Computed values

Crystal & Symmetry & Method & Remark & m_e* [m0] \\
\hline
In₂AlGaTe₃Se & No. 8 & r2SCAN meta-GGA & - & 0.31 \\
GeSiS₄ & No. 82 & optB88-vdW & doubtful: it relaxed to a cell whose proportions differ from the given one's by over 8% & 0.59 \\
LiHTe & No. 40 & optPBE-vdW & doubtful & 0.57 \\
Na₃In₂GaO₆ & No. 12 & r2SCAN meta-GGA & - & 0.30 \\